Task: estimate the DFT (r2SCAN) result for an H atom (neighbours Zn at 1.54 Å (which has 3 O), Ga at 2.05 Å (5 O); nearest O at 2.33 and 2.46 Å) at interstitial H (charge -1; as H on metal; nearest metals Zn at 1.5 Å, Ga at 2.1 Å, In at 2.6 Å, In at 3.2 Å and Ga at 3.5 Å) in amorphous In-Ga-Zn oxide (In:Ga:Zn = 2:1:1) (remark: such values missed their lab check, which had only other elements; a learned potential made the glass; usually not the lowest form at this charge).
Answer: ²H C_Q 0.076 MHz and EFG asymmetry parameter η 0.27